First-principles data

At the DFT-PBEsol level, a Cd dopant on a Ga site in SrGaAl2As (P3m1, No. 156) (on 1 of 6 sublattice sites) (remark: doubtful: two programs disagree under PBEsol) shows a substitution energy of 1.11 eV.

At the TPSS level, a W dopant on a Ta site (site 1 of 2) in YScTa2O8 (P2, No. 3) (on 1 of 4 sublattice sites) (remark: doubtful: it includes the strain energy of another functional's geometry) shows a substitution energy of 3.77 eV.

According to DFT-PBE, a Si dopant on an Al site in AlTaO4 (I41md, No. 109) (on 1 of 6 sublattice sites) has a substitution energy of 2.60 eV.

At the r2SCAN+D3(BJ)-ATM level, a Ge dopant on an Al site (site 2 of 3) in Be2Al3GaO8 (Pm, No. 6) (on 1 of 9 sublattice sites) (remark: doubtful: it includes the strain energy of another functional's geometry) shows a substitution energy of 6.36 eV.